| Formula | Space group | System | Functional | Result |
|---|---|---|---|---|
| CsReSiN4 | P-3m1 | (0001) surface | r2SCAN+rVV10 | specific surface energy 0.32 J m-2 |
| orthorhombic AlZnPS | Pmn2$_1$ | - | HSE | computed E$_g$ (direct) 3.35 eV |
| Sr4Zn2Ta2O11 | Cm | - | HSE | computed band-gap energy 4.04 eV |
| CaGaSiN3 | Cc | - | r²SCAN | computed band-gap energy 3.89 eV |
| Ag5Sb4O12 | R3m | (10-11) surface | r²SCAN | specific surface energy 0.89 J m-2 |
| hexagonal TaTi$_2$CN$_2$ | P6$_3$/mmc | - | r²SCAN | mass per unit volume 8.72 g/cm3; energy relative to competing phases 74 meV atom⁻¹; cohesive energy of the solid 7.20 eV per atom; Fermi-level density of states 0.41 per eV per atom |
| cubic GaBa$_2$SbO$_6$ | Fm$\bar{3}$m | - | HSE | computed band-gap energy 2.26 eV |
| GaMo$_2$C MAX phase | - | (10$\bar{1}$0) surface plane | r²SCAN | specific surface energy 1.69 J m-2 |